First-principles data

crystal & symmetry & theory & lattice thermal conductivity along a at 300 K by the Boltzmann equation in r2SCAN [W/(m K)] & lattice thermal conductivity along b at 300 K by the Boltzmann equation in r2SCAN [W/(m K)] & lattice thermal conductivity along c at 300 K by the Boltzmann equation in r2SCAN [W/(m K)] & free path beyond which half of the heat is carried at 300 K by the Boltzmann equation in r2SCAN [nm] & mean lattice thermal conductivity with one isotope of each element at 300 K by the Boltzmann equation in r2SCAN [W/(m K)] & share of the heat-carrying phonons' scattering that is by four-phonon collisions at 300 K by the Boltzmann equation in r2SCAN [%] \\
\hline
Y$_{5}$ScN$_{6}$ & C2/m, monoclinic & r²SCAN & 7.89 & 7.61 & 7.65 & 34.9 & 7.70 & 15.5 \\